Q: What does rev-vdW-DF2 give for Bi substituting for Hf (4-fold site) in Hf3Ge2 (P4/mbm) (1 in 18) (remark: doubtful: it includes the strain energy of another functional's geometry)?
A: The substitution energy is 2.8 eV.

Task: estimate the DFT-PBEsol result for potassium-site cesium in KHO (#14) (1 out of 24).
Answer: substitution energy 0.3 eV